## CoH(PF₃)₄ adsorbed on the Co/Si-terminated (100) surface of CoSi precovered with Co at 20.5 nm⁻², 1.56 nm² cell
rev-vdW-DF2 results
remark: it may split as it lands
internal Co-H bond length of the adsorbate: 1.75 angstrom